Within r2SCAN, La2Se2S in Cmc21 (remark: signs depend on the cell's orientation) is found to have a SHG coefficient d33 of 22.2 pm/V, a SHG coefficient d31 of -15.6 pm/V and a SHG coefficient d32 of 8.79 pm/V.
Within r2SCAN, hexagonal AuCN in P6mm, No. 183 (remark: signs depend on the cell's orientation) is found to have a SHG coefficient d31 of 12.8 pm/V and a SHG coefficient d33 of -0.16 pm/V.